| compound | system | theory | remark | result |
|---|---|---|---|---|
| gaseous Al2(C7H17N2O)2(Me)4 (C7H17N2O has SMILES CN(C)CC([O-])CN(C)C) | from the crystal with space group P-1, 1 formula unit per primitive cell, hypothetical packing copied from the In analogue, an ordered model of a disordered crystal | rev-vdW-DF2 | - | dipole moment 1.22 D; mean Al-O bond length 1.923 Å; mean Al-C bond length 1.997 Å |
| the gas-phase dissociative ionization e⁻ + TaH2Cl3 → TaHCl3 + H⁺ + 2 e⁻ | - | ωB97M-V//ωB97X-D3(BJ) | not checked against measurements | thermochemical threshold energy at 0 K 15.94 eV |
| amorphous InGaZnO4 (a-InGaZnO4) | Zn atom (bonded to 3 O; to 4 O without the defect; 2.61 Å from the defect) at an O vacancy holding one H (charge +1; as H on metal; the missing O was bonded to 2 In and 1 Zn; nearest metals In at 2.0 Å, In at 2.2 Å, Zn at 2.6 Å, Ga at 3.4 Å and Ga at 3.6 Å) | DFT (r2SCAN) | such values missed their lab check; a learned potential made the glass; includes a lasting rearrangement of the glass | quadrupole coupling C_Q of ⁶⁷Zn 52.7 MHz; field-gradient asymmetry η 0.27 |
| CH3OH* + O* → CH3O* + OH* step on the (110) surface of Mo | - | r2SCAN+rVV10//rev-vdW-DF2 | the same calculation in rev-vdW-DF2 missed its lab check; a lower minimum lies just before the saddle | activation barrier from the separately adsorbed reactants 0.15 eV |
| electron-impact cracking of BF3(NH3) gas to BF3⁺ + NH3 + 2e⁻ | - | r2SCAN-D4//ωB97X-D3(BJ) | not checked against measurements | thermochemical threshold energy at 0 K 15.67 eV |
| non-crystalline Hf2Si2O5N2 | reaction Si-O + HF → Si-F + H-O of one molecule with one Si-O bond, at one 1.68 Å bond picked as typical, with the attacked Si bonded to 2 O and 2 N, and the leaving O to 1 Si and 2 Hf at angles of 92° and 127° to the bond | r2SCAN+rVV10 | this method missed its lab check on reaction energies; a learned potential made the glass; other bonds change too; the search is unsure in glasses with a metal; the attacked bond doesn't fully break | free energy of reaction (each gas at 1 bar, 25 °C) 0.21 eV; free energy of reaction (each gas at 1 bar, 400 °C) 0.78 eV; free energy of reaction (each gas at 1 bar, 900 °C) 1.52 eV |
| the gas-phase ion-pair formation e⁻ + Y(EtCp) → Y⁺ + EtCp⁻ + e⁻ | - | r2SCAN-D4//ωB97X-D3(BJ) | not checked against measurements; a ground state's spin is unsure | thermochemical threshold energy at 0 K 8.21 eV |
| zeta-niobium(V) oxide | molybdenum atom occupying a niobium lattice site (Mo_Nb) | r2SCAN with HSE06 band edges | such peaks were too low in GaN | emission peak if radiative (hole capture at charge 0) 2.37 eV |